Calculated properties

formula, space group, case, method, remark, N↑ − N↓ in the atom's Voronoi cell [electrons]
diamond cubic Si, Fd-3m, "Sn on Si's site next to interstitial Si, charge +1, spin 1/2, about Cs symmetry, nucleus: Si with 6 Si at 2.43 to 2.77 Å and 1 Sn at 2.68 Å, part of the defect and with the most spin", r²SCAN on HSE06 geometries, this charge is never the stable one, 0.231